Compound, Space group, Theory, Magnetic moment [μB/atom]
orthorhombic ordered Ge0.5Si0.5O2, C222_1, DFT-r2SCAN, 0.0